Computed values

orthorhombic Pca2_1 ZrO2 with La and Y on 3.12% and 3.12% of the cation sites and compensating V_O on 1.56% of the O sites (stress-free, one quasi-random Zr30LaYO63 cell) was studied in r²SCAN+rVV10, where its volume per cation site equals 34.33 Å³ and its mean polar displacement of the anions from their fluorite sites equals 0.279 Å.
Within r²SCAN+rVV10, the reaction SiH3Cl(g) → SiH2Cl* + H* (dissociative adsorption) at neighbouring atoms of two dimers in one row (bare Si and bare Si) on adsorbate-free Si(001)-(2×1) (2.36 nm² cell) (remark: the path was followed in a higher electronic state) is found to have a length of the new Si-Si bond in the product of 2.33 Å and a length of the new H-Si bond in the product of 1.49 Å.
HfCl4 on hydroxylated monoclinic HfO2(001) with 7.6 bridging OH per nm² (coverage 0.95 per nm², intact) was studied in rev-vdW-DF2//r²SCAN+rVV10 (remark: not checked against measurements; partly dissociated, with a bond stretched by over 18%), where its adsorption energy (negative if bound) equals -2.35 eV.
gaseous SnH3(SH) (name: trihydrido(sulfanyl)tin) was studied in ωB97M-V without VV10//ωB97X-D3(BJ), where its dipole moment equals 1.45 D.
Within scalar-relativistic ωB97M-V, a single gas-phase pair of neutral Ca and Kr atoms (lowest electronic state found, head-on collision, by centre-of-mass energy) (remark: not checked against measurements) is found to have a distance of closest approach (at 1000 eV) of 0.546 Å and a distance of closest approach (at 3000 eV) of 0.3757 Å.
Mo(CO)6 adsorbed on a full inhibitor layer of trimethoxy(phenyl)silane (bound by SiPh(OMe)3 + H* → SiC8H11O2* + CH4O; 2.1 per nm²), less one molecule per cell, on amorphous SiO2 surface with an OH density of 4.1 nm⁻² (1.45 nm² cell) was studied in transition-state theory on rev-vdW-DF2//r²SCAN+rVV10 (remark: not checked against measurements; one patch of a glass that a learned potential made; the reference layer relaxed to a lower form; the slab has a lower form; with estimated vibrations), where its Arrhenius activation energy of molecular desorption (250 °C) equals 0.55 eV, its log10 of the rate constant of molecular desorption in s⁻¹ (150 °C) equals 9.9, its log10 of the rate constant of molecular desorption in s⁻¹ (250 °C) equals 11.2 and its log10 of the rate constant of molecular desorption in s⁻¹ (350 °C) equals 12.0.
Within B2GP-PLYP-D3(BJ)//ωB97X-D3(BJ), the gas-phase electron-impact dissociative ionization WO2(NH2) + e⁻ → NH2⁺ + WO2 + 2e⁻ (remark: not checked against measurements) is found to have a thermochemical threshold energy at 0 K of 15.74 eV.
the gas-phase addition Mo((CH3)3CN)2(N(CH3)2)2 + NH3 → Mo((CH3)3CNH)((CH3)3CN)(N(CH3)2)2(NH2) was studied in PBE0-D3(BJ)//ωB97X-D3(BJ) (remark: not checked against measurements), where its activation enthalpy at 298 K (from separated reactants, singlet path) equals 95.1 kJ/mol.
The C_O–H_i pair in HfZrO4 (Pc) (polar orthorhombic phase, Hf and Zr in alternate (001) planes, charge +3, on the O site with 2 Zr at 2.04 to 2.16 Å and 1 Hf at 2.13 Å, atom: Zr with 6 O at 2.01 to 2.28 Å, 1 H at 2.42 Å and 1 C at 2.54 Å, 2.3 Å from the defect) was studied in HSE06 ΔSCF on r²SCAN geometries (remark: such values missed their lab check, which had only other elements), where its core-level Zr 3d binding-energy shift (relative to the perfect crystal) equals 0.92 eV.
the gas-phase reaction ZrCp2(NMe2)2 → ZrCp2(NMe2) + NMe2 was studied in ωB97M-V//PBE0-D3(BJ) (remark: not checked against measurements), where its bond dissociation enthalpy at 298 K equals 284.4 kJ/mol, its Gibbs energy of reaction at 298 K and 1 bar equals 224 kJ/mol, its Gibbs energy of reaction at 500 K and 1 bar equals 184 kJ/mol and its Gibbs energy of reaction at 700 K and 1 bar equals 144 kJ/mol.
the gas-phase reaction [CuI]2 → 2 CuI was studied in r²SCAN-D4//PBE0-D3(BJ) (remark: not checked against measurements), where its dissociation enthalpy at 298 K equals 247.0 kJ/mol.
Interstitial O in α-AlF3 (R-3c) (with the pure elements as reservoirs) was studied in r²SCAN with HSE06 band edges (remark: a lower state may be missing; not checked against measurements), where its formation energy with Fermi level in mid gap equals 3.03 eV and its most stable charge with Fermi level in mid gap equals 0.00 e.
Within harmonic transition-state theory on RPBE//rev-vdW-DF2, bond scission in SiCl3* yielding SiCl2* + Cl* on Si-terminated TiSi(210) (axes chosen so that b < c < a) is found to have a log10 of the forward rate constant in s⁻¹ (200 °C) of 11.6, a log10 of the forward rate constant in s⁻¹ (300 °C) of 11.8, a log10 of the forward rate constant in s⁻¹ (400 °C) of 12.0 and a log10 of the backward rate constant in s⁻¹ (300 °C, per site at unit coverages) of 11.1.
A Zn atom (neighbours O at 1.94, 1.94, 2.02 and 2.04 Å; nearest metal Zn at 3.04 Å; 4.36 Å from the defect) at interstitial H (charge 0; as H on metal; nearest metals Zn at 1.7 Å, In at 2.5 Å, Zn at 3.1 Å, In at 3.1 Å and In at 3.3 Å) in a-In–Ga–Zn–O with cation ratio In:Ga:Zn = 5:1:6 was studied in r²SCAN (remark: a learned potential made the glass; the structure isn't a minimum in HSE06; the isotropic part lacks core polarization; this form is never the stable one in HSE06), where its isotropic ⁶⁷Zn hyperfine coupling equals -3.8 MHz, its principal ⁶⁷Zn hyperfine value (smallest in size) equals -1.8 MHz, its principal ⁶⁷Zn hyperfine value (middle in size) equals -4.0 MHz and its principal ⁶⁷Zn hyperfine value (largest in size) equals -5.5 MHz.
Within r²SCAN-D4//ωB97X-D3(BJ), gaseous CoBr(CO)3 (name: bromotricarbonylcobalt) (remark: a ground state's spin is unsure) is found to have an electronic energy of the singlet relative to the triplet of 0.21 eV.
Within RPBE on rescaled rev-vdW-DF2 geometries, a single Sn_Si defect 4.6 Å beneath the Si-terminated NiSi2(111) surface (remark: the same calculation in rev-vdW-DF2 missed its lab check on pure metals) is found to have a substitution energy (Sn taken from solid α-Sn, Si returned to solid Si) of 1.27 eV.
Within B2GP-PLYP-D3(BJ)//ωB97X-D3(BJ), the gas-phase dissociative electron attachment e⁻ + ZrCl4(py) → ZrCl3(py)⁻ (rearranged) + Cl (py: pyridine) (remark: not checked against measurements) is found to have a thermochemical threshold energy at 0 K of 2.49 eV.
Within LAK + Boltzmann transport, fcc Cu(110) with a single Cl adatom per supercell (108 Å² surface cell) (remark: the same calculation in r2SCAN missed its lab check) is found to have a diffuseness 1 - p of electron scattering (share of drift momentum lost, 0 if specular) of 0.192, an added resistivity times thickness per surface of a thick film (averaged over current directions) of 2.53 μΩ cm nm, an added resistivity times thickness per surface of a thick film (current along [1-10]) of 1.72 μΩ cm nm, an added resistivity times thickness per surface of a thick film (current along [001]) of 3.34 μΩ cm nm, a diffuse-scattering cross-section per defect of 8.8 Å² and a rise in resistivity times thickness over the clean surface's, scaled to one defect per nm² of 1.16 μΩ cm nm.
Within r²SCAN+rVV10, P21/c-phase HfO2 with an uncompensated oxygen-vacancy concentration of 3.12% of oxygen sites (clamped to the polar phase's (001) plane at +2% biaxial strain, in its own lowest orientation, Hf32O62 cell) is found to have an effective coordination number of Hf of 6.5, a mean bond length of Hf of 2.122 Å, an effective coordination number of O of 3.4 and a mean bond length of O of 2.124 Å.
Within HSE06 on r²SCAN+rVV10 geometries, antipolar o-Hf0.5Zr0.5O2 (Pbca) with 6.25% Y cation substitution compensated by 1.56% vacancies on the O sublattice (clamped to the polar phase's (001) plane at +2% biaxial strain, in its own lowest orientation, one quasi-random Hf15Zr15Y2O63 cell) (remark: not checked against measurements) is found to have a highest filled level relative to the polar Pca21 film's (aligned at the anions) of -0.08 eV and a lowest empty level relative to the polar Pca21 film's (aligned at the anions) of 0.13 eV.
a stack of amorphous Al2O3 between TiN(001) electrodes (interface 1) was studied in PBEsol (remark: one small model of the interface; the same calculation in HSE06 failed its lab check), where its electron barrier from the Fermi level to the oxide's CBM equals 0.03 eV.
Within r²SCAN, Ti_C at the (111) CTB in C (Fd-3m) (charge 0) (remark: not checked against measurements) is found to have a segregation energy (on the site nearest the fault plane, negative if bound) of -0.178 eV, a segregation energy (on the lowest site near the fault, negative if bound) of -0.478 eV and a change in the fault energy per 1% of sites (estimated for a dilute random solution) of -6.7 mJ/m².
Within B2GP-PLYP-D3(BJ)//ωB97X-D3(BJ), the gas-phase dissociative electron attachment e⁻ + CH2FCH=CH2 → CH2FCCH2⁻ (as loosely held pieces) + H (parent molecule: 3-fluoropropene) (remark: not checked against measurements) is found to have a thermochemical threshold energy at 0 K of 2.39 eV.
dissociation of adsorbed cyclo[CH(SiH)CHCHCHCH] into cyclo[CH(Si)CHCHCHCH]* and H* on Co/Si-terminated CoSi2(110) was studied in r²SCAN+rVV10//rev-vdW-DF2 (remark: the same calculation in rev-vdW-DF2 missed its lab check; the saddle has no imaginary mode on a rigid slab), where its activation barrier from the adsorbed reactant equals 0.50 eV.
Within rev-vdW-DF2//r²SCAN+rVV10, MoOCl4 adsorbed on OH-terminated 4H-SiC(0001) (one OH per surface Si atom) (0.98 nm² cell) (remark: not checked against measurements; an electron probably moves on adsorption; on the hexagonally stacked one of this polytype's two terraces) is found to have a molecular adsorption energy (negative if bound) of -0.48 eV.
Within transition-state theory on r²SCAN+rVV10, the reaction Si-CH3 + HBr → Si-Br + CH4 of one molecule with one Si-CH3 bond in amorphous Si36N22C28H54 (SiCN:H, [H] = 39 at.%) (at one 1.87 Å bond picked for a low transition state, with the attacked Si bonded to 1 N and 3 C, and the leaving C to 3 H and 1 Si at angles of 111°, 111° and 112° to the bond) (remark: not checked against measurements; the glass is a bond-switching model; may be several orders of magnitude too high; the highest of 2 saddles; a higher saddle may lie on the way; no tunnelling or back reaction) is found to have a log10 of the rate constant in s⁻¹ (once the molecule is beside the bond, 25 °C) of 1.6 and a log10 of the rate per bond in s⁻¹ (in equilibrium with the gas at 1 bar, 25 °C) of -1.8.
Al substituting for Cu at the metastable form of the coincidence interface of Al-terminated θ-CuAl2(001) with N-terminated WC-type TaN(0001) (one antisite atom per 1.08 nm², matched at 3:15 surface cells, rotated by 15°, TaN strained by 0.1% and -3.7%) was studied in r²SCAN (remark: this method missed its lab check; an idealized interface, with no sites tried inside the TaN; the clean interface may be only metastable; a lower structure may exist; the fracture surfaces are metastable; the conductor would break within itself first), where its Rice-Wang change in the work of separation per antisite atom (negative if embrittling) (antisite atom on the CuAl2 fracture surface) equals 0.02 eV and its change in the work of separation per area (antisite atom on the CuAl2 fracture surface) equals 0.00 J/m².
L12 Cu3Au (Pm-3m) was studied in r²SCAN (remark: not checked against measurements), where its share of the projected density of states at the Fermi level (Cu s orbitals) equals 26 %, its share of the projected density of states at the Fermi level (Cu p orbitals) equals 18 %, its share of the projected density of states at the Fermi level (Cu d orbitals) equals 30 %, its share of the projected density of states at the Fermi level (Au s orbitals) equals 12 %, its share of the projected density of states at the Fermi level (Au p orbitals) equals 5 % and its share of the projected density of states at the Fermi level (Au d orbitals) equals 9 %.
Within HSE06 on r²SCAN geometries, Si (Fd-3m) doped with 0.781 at.% substitutional Sb (3.9×10²⁰ cm⁻³) (periodic array of neutral dopants, at the undoped r2SCAN lattice, no spin-orbit coupling) (remark: not checked against measurements) is found to have a number of free electrons per dopant of 1 and a calculated band gap of the undoped host of 1.143 eV.
Within HSE06 on r²SCAN geometries, an O vacancy (charge +1; the missing O was bonded to 2 In and 1 Ga; nearest metals Ga at 1.7 Å, In at 1.9 Å, In at 2.7 Å, Ga at 3.1 Å and Ga at 3.3 Å) in amorphous indium gallium oxide with an atomic In:Ga ratio of 1:1 (remark: not checked against measurements; a learned potential made the glass; this form is never the stable one in HSE06) is found to have a standard deviation of the whole ESR pattern from In, Ga and H hyperfine splittings of 179.4 mT, a standard deviation of the whole ESR pattern from In, Ga and H hyperfine splittings (without the nucleus that adds most) of 48.0 mT and a participation ratio of the spin (as a share of a cell of about 180 atoms) of 0.039.
O vacancy in the vicinity of the a-InGa3Zn2O8/a-Al2O3 interface (0.7 Å into the amorphous Al2O3 from interface 1, total charge 0, reaction: the O vacancy + H2 → 2 H on its cations) was studied in r²SCAN + harmonic transition-state theory (remark: one path at one site in one model; the reactants have a lower arrangement; only H's modes are counted; no tunnelling; not checked against measurements), where its kinetic isotope effect on the forward rate, hydrogen over deuterium (at 125 °C) equals 2.2 and its kinetic isotope effect on the forward rate, hydrogen over deuterium (at 400 °C) equals 2.0.
Within HSE06, the point defect O_i in monoclinic ZrO2 (P2_1/c) (charge -1, spin 1/2, about C1 symmetry) (remark: this charge is never the stable one) is found to have a net spin on all the O atoms of 1.05 electrons and a net spin on all the Zr atoms of -0.05 electrons.